{"compound": "amorphous In-Ga-Zn-O (In:Ga:Zn = 1:3:6)", "system": "Ga atom (bonded to 4 O at 1.84 to 1.87 Å), melt-quench model no. 4, without defects", "method": "HSE06 on r²SCAN geometries", "remark": "such values missed their lab check; a learned potential made the glass", "quadrupole interaction constant C_Q of the ⁷¹Ga nucleus [MHz]": -9.3}
{"compound": "ZrO2 (T phase, P42/nmc symmetry)", "system": "unstrained", "method": "r²SCAN+rVV10", "shortest axis of the pseudocubic unit cell [Å]": 5.082, "intermediate edge length of the pseudocubic cell [Å]": 5.082, "longest pseudocubic lattice constant [Å]": 5.201}